BaMnAs2O8 (C2/m), (100) surface, 8.1 Å film
functional: r2SCAN+rVV10
remark: not the ground state
ionisation energy: 6.99 eV

YAlO3 (Pnma), Ti substituting for Al, 1 in 8
functional: HSE06
calculated largest Eg near the Fermi energy: 3.306 eV
calculated occupied-unoccupied gap: 2.801 eV
net spin magnetisation per cell: 1 Bohr magnetons
maximum site-projected spin moment: 0.714 Bohr magnetons

Zr5Ag (P4/mmm)
functional: PET-OMat-S (machine-learned potential)
B0: 90 GPa

Ba2SrAu (No. 123), Ba-site La (La_Ba), 1/16 substitution
functional: PBEsol
near-Fermi-level density of states (DOS, window half-width ≈ 0.4 eV): 1.039 states/eV per atom

(101)-oriented Ni5Cu surface (No. 123), 7.2 Å thick film
functional: PET-OMat-S (machine-learned potential)
surface energy σ: 2.25 J/m^2

Mg2Si (No. 225), Mg-site Ir (Ir_Mg), 1/32 substitution
functional: rMGGAC
remark: doubtful
net spin magnetisation per cell: 2.99 Bohr magnetons
maximum site-projected spin moment: 1.075 Bohr magnetons

CaLa4Te5 (I4/mmm), neutral La vacancy (site 1 of 2), 50-atom cell, from the pure elements
functional: r2SCAN
remark: doubtful
formation energy E_f: 1.46 eV

Li (No. 71)
functional: OFR2
near-Fermi-level density of states (DOS, window half-width ≈ 0.4 eV): 0.460 states/eV per atom